At the r²SCAN level, an indium-on-phosphorus antisite in zinc-blende InP in F-43m (q = +4) shows a Bader atomic charge at a single In site (distance to defect centre: 0.9 Å) of 0.37 e, an In Bader charge (mean of 3 atoms, 2.9 Å from defect centre) of 0.72 e, a P Bader charge (mean of 3 atoms, 3.5 Å from defect centre) of -0.87 e, a Bader atomic charge at a single In site (distance to defect centre: 4.0 Å) of 0.77 e, an In Bader charge (mean of 3 atoms, 4.3 Å from defect centre) of 0.83 e and a P Bader charge (mean of 2 atoms, 4.4 Å from defect centre) of -0.78 e.